Calculated properties

Ga1 Ge3 Rh4 Sr2 (P$\bar{4}$m2) was studied in DFT-r2SCAN (remark: metallic, and in good metals electrons carry most of the heat), where its bulk-to-shear modulus ratio equals 2.71, its compressional wave velocity equals 4.72 km s⁻¹, its transverse sound velocity equals 2.34 km s⁻¹, its mean sound velocity v$_m$ equals 2.63 km s⁻¹, its Debye temperature T$_D$ equals 295 K and its lower limit of lattice thermal conductivity equals 0.74 W m⁻¹ K⁻¹.
Within r²SCAN+rVV10, C8H18Cl2N2O2Zn (P-1) is found to have a bulk-to-shear modulus ratio of 2.53, a compressional wave velocity of 3.59 km s⁻¹, a transverse sound velocity of 1.83 km s⁻¹, a mean sound velocity v$_m$ of 2.05 km s⁻¹, a Debye temperature T$_D$ of 292 K and a lower limit of lattice thermal conductivity of 0.93 W m⁻¹ K⁻¹.
Al2 Mo1 Ni9 (P4/mmm) was studied in DFT-r2SCAN (remark: metallic, and in good metals electrons carry most of the heat), where its bulk-to-shear modulus ratio equals 2.10, its compressional wave velocity equals 6.51 km s⁻¹, its transverse sound velocity equals 3.51 km s⁻¹, its mean sound velocity v$_m$ equals 3.92 km s⁻¹, its Debye temperature T$_D$ equals 523 K and its lower limit of lattice thermal conductivity equals 1.5 W m⁻¹ K⁻¹.
Ge1 Nb2 O6 (R3m) was studied in DFT-r2SCAN, where its bulk-to-shear modulus ratio equals 1.34, its compressional wave velocity equals 5.15 km s⁻¹, its transverse sound velocity equals 3.15 km s⁻¹, its mean sound velocity v$_m$ equals 3.48 km s⁻¹, its Debye temperature T$_D$ equals 434 K and its lower limit of lattice thermal conductivity equals 1.1 W m⁻¹ K⁻¹.
As2 Fe1 O6 Sr2 (C2/m) was studied in r²SCAN+U, where its bulk-to-shear modulus ratio equals 1.88, its compressional wave velocity equals 4.58 km s⁻¹, its transverse sound velocity equals 2.55 km s⁻¹, its mean sound velocity v$_m$ equals 2.84 km s⁻¹, its Debye temperature T$_D$ equals 349 K and its lower limit of lattice thermal conductivity equals 0.92 W m⁻¹ K⁻¹.
Ba2InTaO6 (Fm-3m) was studied in DFT-r2SCAN, where its bulk-to-shear modulus ratio equals 1.79, its compressional wave velocity equals 6.01 km s⁻¹, its transverse sound velocity equals 3.40 km s⁻¹, its mean sound velocity v$_m$ equals 3.78 km s⁻¹, its Debye temperature T$_D$ equals 463 K and its lower limit of lattice thermal conductivity equals 1.2 W m⁻¹ K⁻¹.
Al1 B1 H3 Na1 O10 P2 (C2/c) was studied in DFT-r2SCAN, where its bulk-to-shear modulus ratio equals 1.35, its compressional wave velocity equals 7.20 km s⁻¹, its transverse sound velocity equals 4.40 km s⁻¹, its mean sound velocity v$_m$ equals 4.86 km s⁻¹, its Debye temperature T$_D$ equals 689 K and its lower limit of lattice thermal conductivity equals 2.0 W m⁻¹ K⁻¹.
IrPCl2 (P3m1) was studied in r²SCAN+rVV10, where its bulk-to-shear modulus ratio equals 2.14, its compressional wave velocity equals 3.46 km s⁻¹, its transverse sound velocity equals 1.86 km s⁻¹, its mean sound velocity v$_m$ equals 2.07 km s⁻¹, its Debye temperature T$_D$ equals 227 K and its lower limit of lattice thermal conductivity equals 0.54 W m⁻¹ K⁻¹.
Y3CuO6 (P-1) was studied in DFT-r2SCAN, where its bulk-to-shear modulus ratio equals 2.21, its compressional wave velocity equals 6.64 km s⁻¹, its transverse sound velocity equals 3.52 km s⁻¹, its mean sound velocity v$_m$ equals 3.94 km s⁻¹, its Debye temperature T$_D$ equals 500 K and its lower limit of lattice thermal conductivity equals 1.4 W m⁻¹ K⁻¹.
LiAlO2 (I41/amd) was studied in DFT-r2SCAN, where its bulk-to-shear modulus ratio equals 1.20, its compressional wave velocity equals 10.1 km s⁻¹, its transverse sound velocity equals 6.35 km s⁻¹, its mean sound velocity v$_m$ equals 7.00 km s⁻¹, its Debye temperature T$_D$ equals 1052 K and its lower limit of lattice thermal conductivity equals 3.2 W m⁻¹ K⁻¹. In the lab, LiAlO2 (phase not stated) shows a Debye temperature of 676 K (calorimetric, low-temperature heat capacity).
Within DFT-r2SCAN, Sr2CuNiN2 (Pmmm) (remark: metallic, and in good metals electrons carry most of the heat) is found to have a bulk-to-shear modulus ratio of 2.05, a compressional wave velocity of 5.49 km s⁻¹, a transverse sound velocity of 2.98 km s⁻¹, a mean sound velocity v$_m$ of 3.33 km s⁻¹, a Debye temperature T$_D$ of 386 K and a lower limit of lattice thermal conductivity of 0.97 W m⁻¹ K⁻¹.
Within DFT-r2SCAN, Ti3NiN (Cmcm) (remark: metallic, and in good metals electrons carry most of the heat) is found to have a bulk-to-shear modulus ratio of 1.87, a compressional wave velocity of 7.63 km s⁻¹, a transverse sound velocity of 4.26 km s⁻¹, a mean sound velocity v$_m$ of 4.74 km s⁻¹, a Debye temperature T$_D$ of 606 K and a lower limit of lattice thermal conductivity of 1.7 W m⁻¹ K⁻¹.
MgCr2O4 (Fd-3m) was studied in r²SCAN+U, where its bulk-to-shear modulus ratio equals 2.44, its compressional wave velocity equals 8.11 km s⁻¹, its transverse sound velocity equals 4.18 km s⁻¹, its mean sound velocity v$_m$ equals 4.68 km s⁻¹, its Debye temperature T$_D$ equals 639 K and its lower limit of lattice thermal conductivity equals 1.9 W m⁻¹ K⁻¹.
Within DFT-r2SCAN, Zr2NbCu (P4/mmm) (remark: metallic, and in good metals electrons carry most of the heat) is found to have a bulk-to-shear modulus ratio of 5.02, a compressional wave velocity of 4.46 km s⁻¹, a transverse sound velocity of 1.77 km s⁻¹, a mean sound velocity v$_m$ of 2.01 km s⁻¹, a Debye temperature T$_D$ of 225 K and a lower limit of lattice thermal conductivity of 0.63 W m⁻¹ K⁻¹.
hexagonal zinc indium sulfide (P$\bar{3}$m1) was studied in r²SCAN+rVV10, where its bulk-to-shear modulus ratio equals 2.39, its compressional wave velocity equals 3.75 km s⁻¹, its transverse sound velocity equals 1.94 km s⁻¹, its mean sound velocity v$_m$ equals 2.17 km s⁻¹, its Debye temperature T$_D$ equals 227 K and its lower limit of lattice thermal conductivity equals 0.52 W m⁻¹ K⁻¹.
ScCoSn (Pnma) was studied in DFT-r2SCAN (remark: metallic, and in good metals electrons carry most of the heat), where its bulk-to-shear modulus ratio equals 1.71, its compressional wave velocity equals 4.86 km s⁻¹, its transverse sound velocity equals 2.79 km s⁻¹, its mean sound velocity v$_m$ equals 3.10 km s⁻¹, its Debye temperature T$_D$ equals 348 K and its lower limit of lattice thermal conductivity equals 0.83 W m⁻¹ K⁻¹.
CoTa$_2$O$_6$ (cobalt tantalate) (P321) was studied in r²SCAN+U, where its bulk-to-shear modulus ratio equals 2.12, its compressional wave velocity equals 6.50 km s⁻¹, its transverse sound velocity equals 3.49 km s⁻¹, its mean sound velocity v$_m$ equals 3.90 km s⁻¹, its Debye temperature T$_D$ equals 521 K and its lower limit of lattice thermal conductivity equals 1.5 W m⁻¹ K⁻¹.
Bi6 Nb3 O18 Sc1 (P1) was studied in DFT-r2SCAN, where its bulk-to-shear modulus ratio equals 1.39, its compressional wave velocity equals 4.13 km s⁻¹, its transverse sound velocity equals 2.50 km s⁻¹, its mean sound velocity v$_m$ equals 2.76 km s⁻¹, its Debye temperature T$_D$ equals 341 K and its lower limit of lattice thermal conductivity equals 0.87 W m⁻¹ K⁻¹.
Al2 La1 Pd1 (Cmcm) was studied in DFT-r2SCAN (remark: metallic, and in good metals electrons carry most of the heat), where its bulk-to-shear modulus ratio equals 2.89, its compressional wave velocity equals 4.72 km s⁻¹, its transverse sound velocity equals 2.30 km s⁻¹, its mean sound velocity v$_m$ equals 2.58 km s⁻¹, its Debye temperature T$_D$ equals 275 K and its lower limit of lattice thermal conductivity equals 0.66 W m⁻¹ K⁻¹.
Within DFT-r2SCAN, Al1 Ir2 La1 Zr1 (I$\bar{4}$m2) (remark: metallic, and in good metals electrons carry most of the heat) is found to have a bulk-to-shear modulus ratio of 12.0, a compressional wave velocity of 3.83 km s⁻¹, a transverse sound velocity of 1.05 km s⁻¹, a mean sound velocity v$_m$ of 1.20 km s⁻¹, a Debye temperature T$_D$ of 130 K and a lower limit of lattice thermal conductivity of 0.44 W m⁻¹ K⁻¹.
Within DFT-r2SCAN, In2 Pd3 Pt1 (Cmmm) (remark: metallic, and in good metals electrons carry most of the heat) is found to have a bulk-to-shear modulus ratio of 3.49, a compressional wave velocity of 4.16 km s⁻¹, a transverse sound velocity of 1.89 km s⁻¹, a mean sound velocity v$_m$ of 2.13 km s⁻¹, a Debye temperature T$_D$ of 249 K and a lower limit of lattice thermal conductivity of 0.68 W m⁻¹ K⁻¹.
Zn3Sb2 (P-421m) was studied in DFT-r2SCAN (remark: metallic, and in good metals electrons carry most of the heat), where its bulk-to-shear modulus ratio equals 2.03, its compressional wave velocity equals 3.71 km s⁻¹, its transverse sound velocity equals 2.02 km s⁻¹, its mean sound velocity v$_m$ equals 2.25 km s⁻¹, its Debye temperature T$_D$ equals 235 K and its lower limit of lattice thermal conductivity equals 0.53 W m⁻¹ K⁻¹.
SbSBr (antimony sulfobromide) (Pnma) was studied in r²SCAN+rVV10, where its bulk-to-shear modulus ratio equals 1.81, its compressional wave velocity equals 2.93 km s⁻¹, its transverse sound velocity equals 1.65 km s⁻¹, its mean sound velocity v$_m$ equals 1.84 km s⁻¹, its Debye temperature T$_D$ equals 183 K and its lower limit of lattice thermal conductivity equals 0.39 W m⁻¹ K⁻¹.
Mn2 Pd8 S1 (P4/mmm) was studied in DFT-r2SCAN (remark: metallic, and in good metals electrons carry most of the heat), where its bulk-to-shear modulus ratio equals 3.21, its compressional wave velocity equals 4.75 km s⁻¹, its transverse sound velocity equals 2.23 km s⁻¹, its mean sound velocity v$_m$ equals 2.51 km s⁻¹, its Debye temperature T$_D$ equals 303 K and its lower limit of lattice thermal conductivity equals 0.84 W m⁻¹ K⁻¹.